Computed values

an adlayer of CHC on Si/Ti-terminated C54-TiSi2(131) (axes a < b < c), 1.11 nm² cell
functional: rev-vdW-DF2
remark: not checked against measurements; the surface itself rearranges
mean energy of formation per adsorbate from CH<sub>4</sub>(g) and H<sub>2</sub>(g) at 6.3 per nm²: 3.02 eV
mean energy of formation per adsorbate from CH<sub>4</sub>(g) and H<sub>2</sub>(g) at 8.1 per nm²: 3.27 eV
mean energy of formation per adsorbate from CH<sub>4</sub>(g) and H<sub>2</sub>(g) at 9.0 per nm²: 3.41 eV

an adlayer of Al(CH3) on Rh(211), 1.07 nm² cell
functional: rev-vdW-DF2
remark: not checked against measurements
mean formation energy per adsorbate at 0.9 per nm², against Al(s), CH<sub>4</sub>(g) and H<sub>2</sub>(g): -2.00 eV
mean formation energy per adsorbate at 3.7 per nm², against Al(s), CH<sub>4</sub>(g) and H<sub>2</sub>(g): -1.97 eV
mean formation energy per adsorbate at 5.6 per nm², against Al(s), CH<sub>4</sub>(g) and H<sub>2</sub>(g): -1.74 eV
mean formation energy per adsorbate at 7.5 per nm², against Al(s), CH<sub>4</sub>(g) and H<sub>2</sub>(g): -1.60 eV
mean formation energy per adsorbate at 8.4 per nm², against Al(s), CH<sub>4</sub>(g) and H<sub>2</sub>(g): -1.55 eV
mean formation energy per adsorbate at 9.4 per nm², against Al(s), CH<sub>4</sub>(g) and H<sub>2</sub>(g): -1.45 eV